DFT results

formula & space group & method & density of states within about 0.4 eV of the Fermi level [states/eV per atom] \\
\hline
Pd$_2$ZnIn & P4/mmm & HISS & 0.299 \\